Computed values

DFT-PBEsol predicts that monoclinic PtAgO₂ (C2/m) has a theoretical E_LUMO − E_HOMO of 0.026 eV. DFT-PBEsol gives tetragonal Ti₁₁PbAl₄O₂ (P4mm) (pair arrangement: intermediate) a theoretical E_LUMO − E_HOMO of 0.000 eV. DFT-HSE06 gives a neutral Cd vacancy defect (VCd) in monoclinic MgCdZnS₃ (Cm) (36-atom simulation cell) (remark: doubtful: the k-mesh, or the interpolation on it, may be too coarse) a theoretical E_LUMO − E_HOMO of 0.071 eV. DSH gives rhombohedral La₆IrO₁₂ (R3̄) a theoretical E_LUMO − E_HOMO of 3.077 eV and a largest single-site spin moment (m_max) of 1.633 Bohr magnetons.